C13H15FO2 (P-1) was studied in hybrid DFT (HSE06), where its calculated E_g equals 5.53 eV.

Within DFT (r2SCAN), ScTaN2 (R3m) is found to have an electric field gradient (EFG) V_zz at scandium nuclei of -1.45 ×10²¹ V/m², a η_Q(Sc) of 0.00, a Sc quadrupolar coupling constant C_Q (absolute value) of 7.73 MHz, a position of the highest-frequency peak in the scandium NQR spectrum of 1.66 MHz, an electric field gradient (EFG) V_zz at tantalum nuclei of -1.41 ×10²¹ V/m² and a η_Q(Ta) of 0.00.

Rb3Mn2I2Cl5 (I4/mmm) was studied in r²SCAN+U+rVV10, where its hole effective mass in the ab plane equals 4.6 m₀ and its c-axis hole effective mass equals 2.2 m₀.

Ba2CaPd4Bi3 (P-4m2) was studied in r²SCAN+rVV10, where its real part of the dielectric constant at a wavelength of 633 nm equals 0.04 and its absorptive part ε_2 of the complex permittivity for 633 nm light equals 12.